Computed values

* amorphous In-Zn oxide (In:Zn = 1:1), In atom (with a share of the trapped electrons; neighbours O at 2.06, 2.20, 2.43 and 2.46 Å; nearest metal Zn at 2.79 Å; 1.67 Å from the defect) at an O vacancy (charge 0; the missing O was bonded to 1 In and 3 Zn; nearest metals In at 1.7 Å, Zn at 1.7 Å, Zn at 1.7 Å, Zn at 2.6 Å and Zn at 3.3 Å): LAK on r²SCAN geometries (remark: such values missed their lab check, which had only other elements; a learned potential made the glass; the sign means little, as η is near 1) quadrupole coupling C_Q of ¹¹⁵In -304 MHz, field-gradient asymmetry η 0.98
* orthorhombic TiSi$_2$ (#70), iron incorporated on the silicon sublattice, lattice parameters ordered a < b < c: r2SCAN meta-GGA (remark: not checked against measurements) formation energy relative to that of Fe's most stable site (extreme Ti-rich limit, where a native defect costs no energy) 0.00 eV, formation energy relative to that of Fe's most stable site (extreme Si-rich limit, where a native defect costs no energy) 4.18 eV, formation energy relative to that of Fe's most stable site (chemical potentials midway between their two extremes) 1.44 eV
* the gas-phase reaction AsH2I → AsH + HI: PBE0-D3(BJ)//ωB97M-V (remark: not checked against measurements; the products need a change of spin) activation enthalpy at 298 K (one step) 208.3 kJ/mol
* F/H-terminated AlN(10$\bar{1}$0) (one F per surface Al, one H per surface N), etch step *AlF + *NH + HCl(g) → *AlF-Cl + *NH-H (HCl splitting its H-Cl bond over AlF and NH), supercell cross-section 0.93 nm²: r²SCAN+rVV10 (remark: not checked against measurements; other bonds change too) reaction energy (from the separated reactants to the product, at the best site found) 1.34 eV
* amorphous SiO$_2$ after drying, with exposed, strained Si and a free OH coverage of 1.4 per nm², (tert-butyl)phosphine adsorbed, 1.45 nm² surface unit cell, gas-phase pressure of 10 Pa: transition-state theory on rev-vdW-DF2//r²SCAN+rVV10 (remark: not checked against measurements; one patch of a glass that a learned potential made; the slab has a lower form) log10 of the equilibrium fractional coverage by the intact molecule, ignoring reactions (250 °C) -3.0
* F$_2$ adsorbate on a free graphene layer, coverage 0.77 per nm², reacted: split into 2 × F (on C), 1 F-F bond opened: r²SCAN+rVV10 (remark: not checked against measurements; other products may be lower) reactive adsorption energy from the gas (negative if exothermic) -2.03 eV
* the aqueous cleavage of the Hf-O bond of Hf(OH)3-OHf(OH)3 (a cluster model of HfO2) by NH2OH (by its O), 3 further explicit waters, etchant at 1 mol/L, a path on which the metal first binds the new group: LC-ωPBE-D3(BJ)/SMD//B3LYP-D4 (remark: this method missed its lab check; the change with temperature is unreliable; the metal has fewer neighbors than in many solids, so may react far more easily than its film; the metal may hold too few waters; ωB97M-V's barriers on metals are below measured ones; forms with a further bridge, which can be much lower, were left out) log10 of the Eyring rate per bond in s⁻¹ (80 °C, 1 mol/L of etchant) 1.6
* In-doped wurtzite GaN with In on 16.7% of cation sites, σ = 0, Ga$_{40}$In$_8$N$_{48}$ SQS (one configuration), lowest path found for P reversal of 48 f.u., no constraint on the path: DFT (PBEsol) (remark: not checked against measurements) switching barrier 112.1 meV per formula unit
* amorphous phase of In-Ga-Zn-O with 5:1:3 cation stoichiometry, O atom (bonded to 3 In and 1 Zn at 1.96 to 2.28 Å), melt-quench model no. 2, without defects: HSE06 on r²SCAN geometries (remark: such values missed their lab check; a learned potential made the glass) quadrupole coupling C_Q of ¹⁷O -1.48 MHz
* shorted MIM capacitor with a wurtzite AlN(0001) dielectric and Pt(111) electrodes, 10-cation-layer film, fcc Pt electrodes strained to the film's lattice, monodomain, sharp interfaces: r²SCAN+rVV10 (remark: not checked against measurements) lower principal strain of the electrode to fit the film (positive if tensile) -3.5 %, higher principal strain of the electrode to fit the film (positive if tensile) -3.5 %
* the aqueous cleavage of the Ge-O bond of GeF3-OGe(OH)3 (a cluster model of GeO2) by HF, 3 further explicit waters, etchant at 1 mol/L, associative path: ωB97M-V/C-PCM//B3LYP-D4 (remark: this method missed its lab check) Gibbs energy barrier at 25 °C (largest rise from the reactants or any minimum reached first) 35.5 kJ/mol, log10 of the Eyring rate per bond in s⁻¹ (25 °C, 1 mol/L of etchant) 6.6
* reaction Ru(Me-amd)2(CO)* → Ru(Me-amd)2* + CO* on Al-terminated RuAl(100), Me-amd: N,N'-dimethylacetamidinate: RPBE//rev-vdW-DF2 (remark: this method puts whole depositions too far uphill) reaction energy (each species adsorbed separately) 1.45 eV
* aqueous conversion of [WO2(HPO4)(H2PO4)(OH)(H2O)]²⁻ (distorted octahedral, singlet, ligand bound by 2 phosphoryl O, protonated at phosphoryl O ×3) to [WO2(HPO4)2]²⁻ (octahedral, singlet, ligand bound by 4 phosphoryl O, protonated at phosphoryl O ×2), balanced by liquid water; ligand, in any protonation state: phosphate: PBE0-D3(BJ)/SMD//B3LYP-D4 with no outer waters (remark: not checked against measurements) standard Gibbs energy change at 25 °C 7.3 kJ/mol
* monoclinic ZrO$_2$, hydrogen–fluorine defect pair (H$_{\mathrm{i}}$–F$_{\mathrm{O}}$), 0 charge state, on the oxygen site with 3 zirconium neighbors between 2.05 and 2.16 Å: r2SCAN meta-GGA (remark: such values missed their lab check, which had only other elements) initial-state Zr 3d binding-energy shift from the perfect crystal (one atom 5.3 Å from the defect's centre) -0.15 eV
* interstitial O at the asymmetric 53° grain boundary (12 -10 -2 3)/(-4 -6 10 13) in hcp Ru, site ranked 135 of 161 by stability with a machine-learned interatomic potential (1 = most stable), 0.77 solute atoms/nm²: PBEsol + Landauer transport (remark: the same calculation in r2SCAN missed its lab check on pure metals' clean boundaries; may depend on the cell's size) specific resistance added to the clean boundary's 0.068 fΩ m², specific resistance 0.856 fΩ m², mean electron reflection probability (incident from the (12 -10 -2 3) grain) 54.0 %, mean electron reflection probability (incident from the (-4 -6 10 13) grain) 60.9 %, Landauer conductance per area 0.6714 ×10¹⁵ S/m²
* NH3 adsorbed on fluorinated anatase TiO2(001), with 4.7 terminal F per nm², adsorbed as the whole molecule, 0.78 per square nanometre: r²SCAN+rVV10 (remark: not checked against measurements; the real surface's reconstruction is left out) adsorption energy (negative if bound) -1.33 eV
* disordered RuO2 layer on Ru(0001), with 3.8 OH per nm² (a model of ruthenium's native oxide), reaction O-H* + SiMe3(NMe2) → O-SiMe3* + HNMe2 (SiMe3(NMe2) = (dimethylamino)trimethylsilane), 1.57 nm² cell: r²SCAN+rVV10 (remark: not checked against measurements; one patch of a glass that a learned potential made; other bonds change too) reaction energy (from the separated reactants to the adsorbed products) -2.49 eV, reaction energy (from the separated reactants to the separated products) -0.90 eV, desorption energy of the gaseous product 1.59 eV
* β-Si$_3$N$_4$, hydrogen interstitial, net charge -1 per defect, number density 1 x 10^20/cm^3, scattering by free charge carriers excluded: r²SCAN + T-matrix and Boltzmann transport (remark: this method missed its lab check on dopants that give free carriers; the defect's scattering is probably a little low; this method makes the pure crystal's conductivity far too high) mean phonon-defect scattering rate (2 THz) 0.31 ns⁻¹, mean phonon-defect scattering rate (3 THz) 3.0 ns⁻¹, mean phonon-defect scattering rate (4 THz) 4.6 ns⁻¹, mean phonon-defect scattering rate (6 THz) 34 ns⁻¹, mean phonon-defect scattering rate (8 THz) 64 ns⁻¹, mean phonon-defect scattering rate (12 THz) 79 ns⁻¹
* SrZn2 (Imma), r2SCAN structure, axes a < c < b: r2SCAN meta-GGA product ρλ of resistivity and mean free path (constant mean free path, along a) 20.5 ×10⁻¹⁶ Ω m², product ρλ of resistivity and mean free path (constant mean free path, along b) 19.6 ×10⁻¹⁶ Ω m², product ρλ of resistivity and mean free path (constant mean free path, along c) 19.6 ×10⁻¹⁶ Ω m², product ρλ of resistivity and mean free path (constant mean free path, from the conductivity's mean over directions) 19.9 ×10⁻¹⁶ Ω m²
* an O vacancy in amorphous In-Zn oxide (In:Zn = 5:1), mean over sites: DD-PBE0 + transition-state theory with r²SCAN prefactors (remark: a learned potential made the glass; not checked against measurements) log10 of the lowest-barrier hop's rate per second (charge +2, the vacancy moves, at 100 °C) 5.4, log10 of the lowest-barrier hop's rate per second (charge +2, the vacancy moves, at 250 °C) 7.5, log10 of the lowest-barrier hop's rate per second (charge +2, the vacancy moves, at 400 °C) 8.7
* HfZrO4 (Pc), interstitial N, polar orthorhombic phase, Hf and Zr in alternate (001) planes, charge +2, spin 1/2, about C1 symmetry, nucleus: O with 1 N at 1.37 Å, 2 Hf at 2.25 to 2.27 Å and 1 Zr at 2.54 Å, 1.37 Å from the atom with the most spin: r²SCAN on HSE06 geometries (remark: in a test radical the isotropic part was over 25% off the all-electron value) isotropic ¹⁷O hyperfine coupling a -25.1 MHz, axial ¹⁷O hyperfine coupling b (A∥ = a + 2b) -20.2 MHz
* Ir(111), with a quarter layer of O in fcc hollows (2×2), C atom (bonded to H and 2 C; one of 4 alike) of intact adsorbed benzotriazole, coverage 0.98 per nm²: r²SCAN on r²SCAN+rVV10 geometries Bader charge of C (ground state) 0.04 e, range of the initial-state C 1s shifts over the like atoms (highest less lowest) 0.24 eV
* gaseous RuOBr4, name: tetrabromooxoruthenium: ωB97M-V//ωB97X-D3(BJ) Br 4p share of the orbital emptied by vertical ionization 100 %, root-mean-square radius of the orbital emptied by vertical ionization 2.6 Å
* gas-phase reaction Co(SiH3)(CO)4 → Co(SiH3)(CO)3 + CO: PBE0-D3(BJ) Co-C distance to the leaving ligand in the reactant 1.773 Å, total Wiberg-Mayer bond order to the leaving ligand 0.69, relaxed force constant of the bond that breaks 292 N/m, Bader charge on the leaving ligand in the reactant -0.09 e, electronic dissociation energy to unrelaxed fragments 217 kJ/mol
* Ge dangling-bond defect (three Si nearest neighbors) near the interface of SiO$_2$ with (001)-oriented relaxed Si$_{0.75}$Ge$_{0.25}$, 0.5 Å into the Si0.75Ge0.25 from interface 2, total charge 0, reaction: Ge• + H2 → Ge-H + H: LC-ωPBE (remark: one path at one site in one model; the released atom ends up bonded, not free; the same calculation in HSE06 missed its lab check) energy of the transition state relative to the neutral dangling bond alone and H2 in the gas 1.35 eV, energy of the final state relative to the neutral dangling bond alone and H2 in the gas -0.04 eV, reaction energy from separated reactants to separated products 1.11 eV
* glassy InGaZnO$_4$, Ga atom (bonded to 4 O; 3.85 Å from the defect) at an O vacancy holding one H (charge +1; as H on metal; the missing O was bonded to 3 In and 1 Zn; nearest metals In at 2.1 Å, In at 2.3 Å, In at 2.4 Å, Zn at 2.4 Å and Zn at 3.0 Å): r2SCAN meta-GGA (remark: such values missed their lab check; a learned potential made the glass) quadrupole coupling C_Q of ⁷¹Ga -12.2 MHz, field-gradient asymmetry η 0.59
* Ge, cobalt interstitial, minimum-energy configuration at every charge state: r2SCAN meta-GGA isotropic principal value of the elastic dipole (positive if it expands the crystal) (charge +1, Fermi level at the valence band top) 3.4 eV
* gaseous IrF3(OH), name: trifluoro(hydroxo)iridium: PBE0-D3(BJ)//ωB97X-D3(BJ) (remark: not checked against measurements; a ground state's spin is unsure) adiabatic ionization energy 11.22 eV
* dissociative attachment of a free electron to Si$_2$HCl$_5$ (gas phase, products SiCl$_3$SiHCl⁻ and Cl), parent molecule: pentachlorodisilane: CCSD(T)//ωB97X-D3(BJ) (remark: not checked against measurements) thermochemical threshold energy at 0 K 1.70 eV
* gas-phase reaction Al(dmap)I2 → Al(CH3N(CH2)CH3)I2 + CH3CHO, dmap: 1-dimethylamino-2-propoxide: r²SCAN-D4//PBE0-D3(BJ) (remark: the same calculation in ωB97M-V missed its lab check on main-group barriers; the saddle lies below the separated products) activation enthalpy at 298 K (one step) 245.3 kJ/mol
* reaction Co(acac)2* + H* → Co(acac)* + Hacac* on Si-terminated CoSi2(111), Hacac: acetylacetone (enol), acac: acetylacetonate: RPBE//rev-vdW-DF2 (remark: a lower path, on which other bonds change too, may exist; only an estimate, as no saddle converged) activation barrier from the separately adsorbed reactants 0.49 eV
* GaN, strontium incorporated on the gallium sublattice, minimum-energy configuration at every charge state: HSE06 hybrid DFT (remark: not checked against measurements) change in formation energy at a hydrostatic volume change of -1.5% (charge 0) 290 meV, change in formation energy at a hydrostatic volume change of +1.5% (charge 0) -285 meV, change in formation energy at -2% biaxial strain in the (001) plane (charge 0) 627 meV, change in formation energy at +2% biaxial strain in the (001) plane (charge 0) -656 meV, change in formation energy at -1% strain under uniaxial stress along [100] in the most favourable orientation (charge 0) 96 meV, change in formation energy at +1% strain under uniaxial stress along [100] in the most favourable orientation (charge 0) -120 meV